DFT results

With r²SCAN, we obtain for Mg3Au2Zn7 [R-3m] a DOS at the Fermi level (SOC included) of 0.20 per eV per atom.
With r²SCAN, we obtain for TiPdSn [P63/mmc, hexagonal] a DOS at the Fermi level (SOC included) of 0.56 per eV per atom.
Calculations on Ir2FeGa [P4/mmm] with r²SCAN yield a DOS at the Fermi level (SOC included) of 0.28 per eV per atom.
Calculations on CePaN2 [R-3m, rhombohedral] with r²SCAN yield a DOS at the Fermi level (SOC included) of 0.62 per eV per atom.
Calculations on SrRhAuGa2 [P4/nmm] with r²SCAN yield a DOS at the Fermi level (SOC included) of 0.43 per eV per atom.
Calculations on Sr2PtBiN [P4/mmm, tetragonal] with r²SCAN+rVV10 yield a DOS at the Fermi level (SOC included) of 0.28 per eV per atom.
Calculations on Ta2VMn3 [P4/mmm, tetragonal] with r²SCAN yield a DOS at the Fermi level (SOC included) of 0.24 per eV per atom and a binding energy per atom relative to free atoms (SOC included) of 5.00 eV/atom.
With r²SCAN, we obtain for FePd2Au [P4/mmm, tetragonal] a DOS at the Fermi level (SOC included) of 0.32 per eV per atom.